DFT results

[DFT-HSE06] tetragonal lead titanate in No. 99, Ag interstitial defect: r_min(Ag–O), charge state q = +3 = 1.95 Å, r_min(Ag–O), charge state q = +1 = 2.31 Å
[DD-RSH-CAM] hafnium oxide in No. 137, Ag atom occupying a Hf lattice site: r_min(Ag–O), charge state q = +1 = 1.91 Å, Δr(Ag) from the lattice site, q = +1 = 0.26 Å, r_min(Ag–O), charge state q = -2 = 2.10 Å, Δr(Ag) from the lattice site, q = -2 = 0.16 Å, r_min(Ag–O), charge state q = -3 = 2.39 Å, Δr(Ag) from the lattice site, q = -3 = 0.00 Å
[DFT-HSE06] ζ-niobium pentoxide, Ag atom occupying a Nb lattice site: r_min(Ag–O), charge state q = -3 = 2.05 Å, Δr(Ag) from the lattice site, q = -3 = 0.11 Å, r_min(Ag–O), charge state q = -4 = 2.21 Å, Δr(Ag) from the lattice site, q = -4 = 0.09 Å